Calculated properties

compound, symmetry, case, method, remark, "hole mass in HSE06, in the heaviest direction [mₑ]"
AgGaSi₃H₂Br₃, "P-1, No. 2", carriers: holes, DFT-HSE06, or more, 50